Crystal & Symmetry & System & Functional & Remark & Result & observed \\
\hline
WMoS2Se2 & - & sheet & DFT-PBE & - & electron affinity 3.91 eV & - \\
LaAu & No. 221 & - & PET-OMAD-S (machine-learned potential) & - & shear modulus (Hill average) 11.57 GPa; Young's modulus (Hill average) 32.98 GPa; elastic constant C11 87.27 GPa; elastic constant C12 67.33 GPa; elastic constant C44 12.77 GPa; Poisson's ratio (Hill average) 0.426 & - \\
MoSeTe & No. 187 & (0001) biaxial strain, ε = -1.5% & HSE06@PBE & - & calculated band gap 1.11 eV & - \\
Fe$_{2}$RuNi & No. 10 & - & DFT-PBE & - & density of states within about 0.2 eV of the Fermi level 1.315 states/eV per atom; mean Fermi velocity 2.497 10⁵ m/s; spin polarisation near the Fermi level 5.86 %; largest spin moment on one atom 2.338 μB & - \\
LiCo$_{2}$S$_{2}$O$_{2}$ & No. 8 & - & DFT-PBEsol & doubtful & density of states within about 0.4 eV of the Fermi level 0.575 states/eV per atom & - \\
NbSTe & - & atomically thin sheet, fixed PtSTe cell & DFT-PBE & - & density of states within about 0.2 eV of the Fermi level 1.193 states/eV per atom & - \\
CuPt-ordered In$_{2}$PAs & - & - & DFT-PBEsol & doubtful & elastic constant C44 25.07 GPa; Poisson's ratio (Hill average) 0.294; Vickers hardness (empirical estimate) 4.276 GPa; longitudinal speed of sound in a polycrystal 4.321 km/s; transverse speed of sound in a polycrystal 2.334 km/s; elastic Debye temperature 259.2 K & - \\
NaBaIn3P4 & P-43m & - & PBE+D4 & - & volume 29.2 Å³ per atom & - \\
gallium oxide & No. 60 & under biaxial strain of +2.4% in the (001) plane, other dimensions fixed & DFT-PBEsol & - & mean electron effective mass 0.18 electron masses & Ga2O3 (β, C2/m): electron mass = 0.284 m_e (single crystal, 300 K, isotropic, no detectable anisotropy, n-type, optical Hall effect) \\
Cr$_{3}$MnS$_{4}$ & No. 10 & - & DFT-PBEsol & not the ground state & volume 13.4 Å³ per atom & - \\
LiS & P63/mmc & - & DFT-PBEsol & - & volume 15.8 Å³ per atom & - \\
SrCaTi$_{2}$O$_{6}$ & No. 123 & - & HSE03 & - & calculated smallest direct gap 3.427 eV & - \\